Simulation summary

formula & symmetry & functional & DMC lowering of the cohesive energy [eV atom⁻¹] \\
\hline
hexagonal HSSc & P-6m2 & derived from diffusion Monte Carlo on cohesion (with LDA's fixed nodes, against r²SCAN+rVV10) & 0.22 \\
orthorhombic S2Sc2Se & Immm & derived from diffusion Monte Carlo on cohesion (with LDA's fixed nodes, against r²SCAN+rVV10) & 0.34 \\
antifluorite Ca2Si & - & derived from diffusion Monte Carlo on cohesion (with LDA's fixed nodes, against r²SCAN) & 0.23 \\
cubic CsK2Sb & - & derived from diffusion Monte Carlo on cohesion (with LDA's fixed nodes, against r²SCAN+rVV10) & 0.11 \\